Simulation summary

We ran v2-sregTM on a (10$\bar{1}$0)-oriented surface of Ti$_{2}$NbAl$_{3}$ in P$\bar{3}$m1, trigonal (7.8 Å slab) and found that its electron work function is 4.16 eV.
We ran HISS on Te substituting for Cl in a sheet of RuTlOCl4 (1 in 16) (remark: doubtful) and found that its electron work function is 7.24 eV.
When a (10$\bar{1}$0)-oriented surface of Hf$_{2}$AlC MAX phase in P6$_{3}$/mmc, hexagonal (11.2 Å slab) is calculated with vdW-DF3-opt2, the electron work function is 4.12 eV.
When a (010)-oriented surface of Ru$_{3}$CuAl$_{6}$ in Amm2, orthorhombic (4.3 Å slab) is calculated with r2SCAN, the electron work function is 4.66 eV.
When a (110)-oriented surface of rock salt GaTe in Fm$\bar{3}$m, cubic (10.2 Å slab) is calculated with HSE06, the electron work function is 4.65 eV.
We ran r2SCAN on a (110)-oriented surface of Sc$_{2}$PdAg in Fm$\bar{3}$m, cubic (9.4 Å slab) and found that its electron work function is 3.50 eV.
When a (100)-oriented surface of LaPtInGa$_{2}$ in P4/nmm, tetragonal (8.8 Å slab) is calculated with r²SCAN+D3(BJ), the electron work function is 4.04 eV.
When a (11$\bar{2}$0)-oriented surface of HfTi$_{2}$C$_{2}$N in P3m1, trigonal (4.7 Å slab) is calculated with HSE06, the electron work function is 3.68 eV.
We ran r2SCAN on a (10$\bar{1}$0)-oriented surface of Au$_{2}$Cu$_{3}$InSn$_{6}$ in P$\bar{3}$m1, trigonal (11.2 Å slab) and found that its electron work function is 4.32 eV.
We ran HSE06 on a (110)-oriented surface of CoCuAl$_{2}$ in Fm$\bar{3}$m, cubic (8.2 Å slab) and found that its electron work function is 4.78 eV.
When a (110)-oriented surface of NbPd in P4/mmm, tetragonal (7.9 Å slab) is calculated with r2SCAN, the electron work function is 4.24 eV.
We ran r2SCAN on a (100)-oriented surface of Ga$_{2}$Al$_{3}$O$_{8}$ in C2/m, monoclinic (9.0 Å slab) and found that its electron work function is 7.10 eV.
We ran r2SCAN on a (11$\bar{2}$0)-oriented surface of BaRh$_{2}$In in R$\bar{3}$m, rhombohedral (6.9 Å slab) and found that its electron work function is 3.34 eV.
When a (110)-oriented surface of Mg$_{5}$Zn in P4/mmm, tetragonal (8.9 Å slab) is calculated with PBEsol, the electron work function is 3.75 eV.
When a thin (110)-oriented layer of WIr$_{3}$Co$_{2}$ (slab thickness of about 8 Å, indexed in the ordered cell, Co atoms nearest the surface replaced with Ru) is calculated with HISS (remark: doubtful), the electron work function is 4.69 eV.
When a (0001)-oriented surface of ScAl$_{2}$Si$_{2}$ in P$\bar{3}$m1, trigonal (6.2 Å slab) is calculated with PBEsol, the electron work function is 4.27 eV.